## CH2OH adsorbed on a (0001) ruthenium surface already carrying 1.3 ethylcyclopentadienyl ligands per square nanometer, in-plane cell area 1.59 nm²
rev-vdW-DF2 results
shortest bond from adsorbate C to surface Ru: 2.13 Å
shortest bond from adsorbate O to surface Ru: 2.31 Å
longest C-H bond length within the adsorbate: 1.15 Å
C-O bond length within the adsorbate: 1.48 Å
O-H bond length within the adsorbate: 0.99 Å